Calculated properties

Calculations on Cs2PdAs2 (space group Cmcm, orthorhombic) with HSEsol yield a computed bandgap of 1.42 eV.